Calculated properties

Task: estimate the PET-OMAD-S (machine-learned potential) result for ordered Zr0.125Ti0.875Si (space group #38) (biaxially strained by -0.8% in the (100) plane).
Answer: V/N 14.6 Å³ per atom